With r²SCAN+rVV10, we obtain for a surface Ir atom (bonded to H and 9 Ir, and to Si of the adsorbate; 0.2 Å above the adsorbate-free surface's top heavy atom; one of 2 alike) beside reacted SiH3 (split into SiH (on Ir) and 2 × H (on Ir)) on uncovered (111) face of iridium (coverage = 0.98/nm2) (remark: other products may be lower) an Ir-H bond distance of 1.60 Å, a shortest Ir–Ir bond length of 2.67 Å, a max. Ir-Ir bond distance of 2.88 Å and an Ir–Si bond length to the adsorbate of 2.33 Å.